Calculated properties

| crystal | symmetry | functional | result |
|---|---|---|---|
| CsRbAgBi | P2₁/m | r²SCAN+rVV10 | mean Bader charge (Cs) 0.69 e; mean Bader charge (Rb) 0.71 e; mean Bader charge (Ag) -0.34 e; mean Bader charge (Bi) -1.06 e |
| BiMgTeO₆ | P-31c | r2SCAN | width of hyperbolic range 0.00 eV; mean interband ε2 from 800 to 2500 nm 0.63 |